DFT results

1. Zr₃HfO₈ [Pmm2, #25], +2.4% uniaxial strain parallel to [001]: HSE06@PBE calculated bandgap energy 6.26 eV
2. SnTiSr₂O₆ [Fm3̄m, #225], at a pressure of 4.5 GPa: DFT (PBE) V/N 12.7 A^3/atom